DFT results

[r²SCAN] Ta2AlC in P63/mmc, Mo migration by the interstitial mechanism: local magnetic moment on Mo in the most stable configuration = 0 μ_B, ground-state relaxation volume = 14.9 Å^3, d_min(Mo-Al) in the lowest-energy configuration = 2.36 Å, d_min(Mo-Ta) in the lowest-energy configuration = 2.66 Å